Simulation summary

crystal & system & method & remark & result \\
\hline
monoclinic HfO$_2$ & ($\mathrm{Zr_{Hf}}$ + $\mathrm{W_{Hf}}$) complex & HSE06 hybrid DFT & some electrons of W_Hf–Zr_Hf(-3) may be the host's own & metastable trap level E$_t$ − E$_v$ (-2/-3) 5.08 eV; metastable trap depth E$_c$ − E$_t$ (-2/-3) 0.60 eV \\
baddeleyite (ZrO$_2$) & ($\mathrm{F_{i}}$ + $\mathrm{N_{O}}$) complex & HSE06 hybrid DFT & N_O–F_i(0) can rearrange into a lower defect; N_O–F_i can rearrange into a lower defect & metastable trap level E$_t$ − E$_v$ (+1/0) 0.83 eV; metastable trap depth E$_c$ − E$_t$ (+1/0) 4.38 eV; metastable trap level E$_t$ − E$_v$ (0/-1) 2.89 eV; metastable trap depth E$_c$ − E$_t$ (0/-1) 2.31 eV \\